Computed values

* solid C3H6F5NOSi (SMILES C[N+]1(C)O[Si-]1(F)(F)C(F)(F)F), orthorhombic molecular crystal, Pnma (No. 62), Z = 4: rev-vdW-DF2 average Si–F bond length 1.614 Å, average Si–O bond length 1.675 Å, average Si–C bond length 1.941 Å, average Si–N bond length 1.904 Å, shortest intermolecular fluorine–carbon contact distance 2.93 Å, shortest intermolecular fluorine–hydrogen contact distance 2.57 Å